Task: estimate the DFT (PBEsol) result for Mg$_3$Ir$_2$H$_5$ (Cm).
Answer: electron-phonon-coupling-weighted log-average phonon energy 30.7 meV, London magnetic penetration depth of the defect-free crystal 74 nm, ξ$_{clean}$ 4768 nm and λ × mean-squared phonon energy 1652 meV²

Task: estimate the DFT (PBEsol) result for Zr$_2$MoAu (P4/mmm).
Answer: electron-phonon-coupling-weighted log-average phonon energy 13.0 meV, London magnetic penetration depth of the defect-free crystal 52 nm, ξ$_{clean}$ 255 nm, spread of SC gap Δ(k) over the FS 68 % and λ × mean-squared phonon energy 154 meV²

Task: estimate the DFT (PBEsol) result for lanthanum bismuthide (Fm-3m).
Answer: electron-phonon-coupling-weighted log-average phonon energy 10.5 meV and λ × mean-squared phonon energy 12 meV²

Q: What does DFT (PBEsol) give for Ca2AlGe2 (P4/mbm)?
A: The electron-phonon-coupling-weighted log-average phonon energy is 12.3 meV, the London magnetic penetration depth of the defect-free crystal is 75 nm, the ξ$_{clean}$ is 51 nm, the spread of SC gap Δ(k) over the FS is 55 % and the λ × mean-squared phonon energy is 200 meV².

Task: estimate the DFT (PBEsol) result for lanthanum (R-3m).
Answer: electron-phonon-coupling-weighted log-average phonon energy 6.3 meV, London magnetic penetration depth of the defect-free crystal 85 nm, ξ$_{clean}$ 20 nm, spread of SC gap Δ(k) over the FS 22 % and λ × mean-squared phonon energy 74 meV²

Q: What does DFT (PBEsol) give for LiPdBeAl (F-43m)?
A: The electron-phonon-coupling-weighted log-average phonon energy is 21.4 meV, the London magnetic penetration depth of the defect-free crystal is 29 nm, the ξ$_{clean}$ is 1114 nm and the λ × mean-squared phonon energy is 429 meV².

Task: estimate the DFT (PBEsol) result for CaPtBi (F-43m).
Answer: electron-phonon-coupling-weighted log-average phonon energy 8.9 meV, London magnetic penetration depth of the defect-free crystal 54 nm, ξ$_{clean}$ 1171 nm and λ × mean-squared phonon energy 55 meV²

Task: estimate the DFT (PBEsol) result for PdAlO$_2$ (R-3m).
Answer: electron-phonon-coupling-weighted log-average phonon energy 25.5 meV and λ × mean-squared phonon energy 102 meV²

Task: estimate the DFT (PBEsol) result for Ir2P (Fm-3m).
Answer: electron-phonon-coupling-weighted log-average phonon energy 14.3 meV and λ × mean-squared phonon energy 126 meV²

Task: estimate the DFT (PBEsol) result for LaAgBi$_2$ (P4/nmm).
Answer: electron-phonon-coupling-weighted log-average phonon energy 8.1 meV and λ × mean-squared phonon energy 36 meV²

Q: What does DFT (PBEsol) give for antiperovskite Ti$_3$TlC?
A: The electron-phonon-coupling-weighted log-average phonon energy is 19.1 meV and the λ × mean-squared phonon energy is 219 meV².

Q: What does DFT (PBEsol) give for ScZr$_3$N$_4$ (Pm-3m)?
A: The electron-phonon-coupling-weighted log-average phonon energy is 36.6 meV, the London magnetic penetration depth of the defect-free crystal is 31 nm, the ξ$_{clean}$ is 287 nm, the spread of SC gap Δ(k) over the FS is 54 % and the λ × mean-squared phonon energy is 1015 meV².

Task: estimate the DFT (PBEsol) result for Zr$_2$CN (R-3m).
Answer: electron-phonon-coupling-weighted log-average phonon energy 39.4 meV, London magnetic penetration depth of the defect-free crystal 37 nm, ξ$_{clean}$ 525 nm, spread of SC gap Δ(k) over the FS 30 % and λ × mean-squared phonon energy 1050 meV²

Q: What does DFT (PBEsol) give for La$_2$Rh$_3$Zn (R-3m)?
A: The electron-phonon-coupling-weighted log-average phonon energy is 10.6 meV, the London magnetic penetration depth of the defect-free crystal is 63 nm, the ξ$_{clean}$ is 309 nm, the spread of SC gap Δ(k) over the FS is 50 % and the λ × mean-squared phonon energy is 88 meV².

Q: What does DFT (PBEsol) give for PdAu3 (I4/mmm)?
A: The electron-phonon-coupling-weighted log-average phonon energy is 10.4 meV and the λ × mean-squared phonon energy is 18 meV².

Q: What does DFT (r2SCAN) give for Tc$_2$RuC (P-3m1)?
A: The electron-phonon-coupling-weighted log-average phonon energy is 24.8 meV, the r2SCAN London penetration depth λ$_L$ in the clean limit is 41 nm, the ξ$_{clean}$ (r²SCAN) is 247 nm, the relative spread of the superconducting gap Δ$_k$ across the Fermi surface in r2SCAN is 62 % and the twice the first moment of the Eliashberg function α²F(ω) in r2SCAN is 525 meV².

Task: estimate the DFT (PBEsol) result for LiGaAl (Cmmm).
Answer: electron-phonon-coupling-weighted log-average phonon energy 17.1 meV, London magnetic penetration depth of the defect-free crystal 32 nm, ξ$_{clean}$ 684 nm, spread of SC gap Δ(k) over the FS 41 % and λ × mean-squared phonon energy 264 meV²

Task: estimate the DFT (PBEsol) result for LaPtIn (P-62m).
Answer: electron-phonon-coupling-weighted log-average phonon energy 10.2 meV, London magnetic penetration depth of the defect-free crystal 75 nm, ξ$_{clean}$ 633 nm and λ × mean-squared phonon energy 64 meV²

Task: estimate the DFT (PBEsol) result for Y2ON (I41/amd).
Answer: electron-phonon-coupling-weighted log-average phonon energy 34.8 meV, London magnetic penetration depth of the defect-free crystal 40 nm, ξ$_{clean}$ 1881 nm and λ × mean-squared phonon energy 605 meV²

Task: estimate the DFT (PBEsol) result for LaRhSi2 (Cmcm).
Answer: electron-phonon-coupling-weighted log-average phonon energy 15.9 meV, London magnetic penetration depth of the defect-free crystal 56 nm, ξ$_{clean}$ 143 nm, spread of SC gap Δ(k) over the FS 25 % and λ × mean-squared phonon energy 300 meV²

Task: estimate the DFT (PBEsol) result for YTh$_3$C$_3$O (Pm-3m).
Answer: electron-phonon-coupling-weighted log-average phonon energy 27.3 meV, London magnetic penetration depth of the defect-free crystal 81 nm, ξ$_{clean}$ 41 nm, spread of SC gap Δ(k) over the FS 36 % and λ × mean-squared phonon energy 753 meV²

Task: estimate the DFT (PBEsol) result for full-Heusler LuPd$_2$Sn.
Answer: electron-phonon-coupling-weighted log-average phonon energy 6.7 meV, London magnetic penetration depth of the defect-free crystal 55 nm, ξ$_{clean}$ 206 nm, spread of SC gap Δ(k) over the FS 60 % and λ × mean-squared phonon energy 53 meV²

Q: What does DFT (PBEsol) give for Y2Rh3Si (R-3m)?
A: The electron-phonon-coupling-weighted log-average phonon energy is 15.5 meV, the London magnetic penetration depth of the defect-free crystal is 53 nm, the ξ$_{clean}$ is 786 nm and the λ × mean-squared phonon energy is 163 meV².

Task: estimate the DFT (PBEsol) result for Pt$_4$Ag$_4$Cd (I4/mmm).
Answer: electron-phonon-coupling-weighted log-average phonon energy 11.4 meV and λ × mean-squared phonon energy 24 meV²